Calculations on Fm-3m TiC(100) on P43212 ZnP2(001) with r²SCAN+rVV10 yield a shortest distance across of 1.78 Å and an interface dipole of 0.44 eV. Calculations on Zr(10-10) on top of Sc2O3(100) with r²SCAN+rVV10 yield a shortest distance across of 2.05 Å and an interface dipole of 2.14 eV.